| Formula | Symmetry | Case | Functional | ⁶⁹Ga quadrupole coupling constant [MHz] | N↑ − N↓ in the atom's Voronoi cell [electrons] |
|---|---|---|---|---|---|
| wurtzite GaN | P63mc | In on Ga's site next to Mn on Ga's site, charge 0, spin 2, about Cs symmetry, nucleus: Ga with 4 N at 1.94 to 1.96 Å, 3.13 Å from the atom with the most spin, mean of 2 alike | r2SCAN on HSE06 geometries | 5.18 | 0.005 |
| beta-Ga2O3 | C2/m | Rh on Ga's site, charge +2, spin 1, on the Ga site with 6 O at a mean 2.00 Å, about Cs symmetry, nucleus: Ga with 4 O at 1.81 to 1.91 Å, 3.41 Å from the atom with the most spin, mean of 2 alike | r2SCAN on HSE06 geometries | 26.5 | -0.001 |